Compound & Space group & Theory & Remark & Direct absorption onset at α = 1 μm⁻¹ [eV] & Theoretical excess of the optical onset over the energy gap [eV] & Direct absorption onset at α = 10 μm⁻¹ [eV] & Direct absorption coefficient at 589 nm [per μm] & Ideal solar cell efficiency η (thickness L = 0.5 μm, direct absorption) [%] \\
\hline
orthorhombic Ba2Ga6O11 & #58 & r2SCAN shifted to the HSE06 gap & - & 5.00 & 0.46 & 5.60 & 0.00 & 0.0 \\
rhombohedral Li2GeWO6 & #146 & r2SCAN shifted to the HSE06 gap & - & 4.36 & 0.03 & 4.98 & 0.00 & 0.0 \\
triclinic Bi2Mo2O7(TeO3)2 & #2 & r2SCAN shifted to the HSE06 gap & - & 3.89 & 0.08 & 4.03 & 0.00 & 0.1 \\
orthorhombic Na2(H2SeO3)(SeO4)·H2O & #36 & r2SCAN shifted to the HSE06 gap & - & 6.57 & 0.25 & 6.69 & 0.00 & 0.0 \\
triclinic C8H10O3 & #2 & r2SCAN+rVV10 shifted to the HSE06 gap & - & 4.50 & 0.10 & 4.61 & 0.00 & 0.0 \\
monoclinic ScUO4 & #14 & r2SCAN+U shifted to the HSE06 gap & - & 4.16 & 0.56 & 5.31 & 0.00 & 0.1 \\
trigonal CsAgAl2Br8 & #147 & r2SCAN+rVV10 shifted to the HSE06 gap & - & 5.29 & 0.81 & 5.94 & 0.00 & 0.0 \\
rhombohedral ZnNiO2 & #166 & r2SCAN+U shifted to the HSE06 gap & - & 4.45 & 1.13 & 4.93 & 0.00 & 0.0 \\
triclinic Sr3MoO6 & #1 & r2SCAN shifted to the HSE06 gap & - & 3.91 & 0.25 & 4.26 & 0.00 & 0.2 \\
Rb4TlF5 & I4 & r2SCAN shifted to the HSE06 gap with spin–orbit coupling & - & 5.44 & 0.03 & 5.44 & 0.00 & 0.0 \\
monoclinic LiUCl5 & #15 & r2SCAN+U shifted to the HSE06 gap & - & 3.76 & 0.55 & 4.94 & 0.00 & 0.5 \\
rhombohedral La3ScS6 & #148 & r2SCAN+rVV10 shifted to the HSE06 gap & - & 3.57 & 0.06 & 3.63 & 0.00 & 1.0 \\
monoclinic Zn2CrSbO6 & #11 & r2SCAN+U shifted to the HSE06 gap & - & 4.00 & 0.82 & 4.60 & 0.00 & 0.1 \\
TbFeO3 & Pnma & r2SCAN+U shifted to the HSE06 gap & 4f levels left out & 3.73 & 0.09 & 3.95 & 0.00 & 0.5 \\
hexagonal LaGdH2Cl4 & #187 & r2SCAN+rVV10 shifted to the HSE06 gap & - & 5.32 & 0.02 & 5.76 & 0.00 & 0.0 \\
AcBeGaO4 & I-4 & r2SCAN shifted to the HSE06 gap & - & 5.48 & 0.14 & 6.61 & 0.00 & 0.0 \\
monoclinic ZnCo2Cl6 & #15 & r2SCAN+U+rVV10 shifted to the HSE06 gap & - & 4.60 & 0.05 & 4.73 & 0.00 & 0.0 \\
monoclinic C6H12O & #7 & r2SCAN+rVV10 shifted to the HSE06 gap & - & 7.51 & 0.35 & 8.12 & 0.00 & 0.0 \\
trigonal CsMgUBr6 & #163 & r2SCAN+U shifted to the HSE06 gap & - & 3.01 & 0.00 & 3.59 & 0.00 & 4.0 \\
rhombohedral Na4Y3MoO8 & #166 & r2SCAN+U shifted to the HSE06 gap & - & 3.70 & 0.41 & 5.26 & 0.00 & 0.6 \\
rhombohedral RbKBa2Br6 & #146 & r2SCAN+rVV10 shifted to the HSE06 gap & - & 5.79 & 0.06 & 6.52 & 0.00 & 0.0 \\
orthorhombic RbZn2AsH2 & #63 & r2SCAN shifted to the HSE06 gap & - & 3.23 & 0.62 & 3.78 & 0.00 & 2.9 \\
CsCuS4 & P212121 & r2SCAN+rVV10 shifted to the HSE06 gap & - & 2.87 & 0.03 & 2.93 & 0.00 & 6.1 \\
Rb2GeCl5F & I4mm & r2SCAN+rVV10 shifted to the HSE06 gap & - & 4.34 & 0.58 & 4.97 & 0.00 & 0.0 \\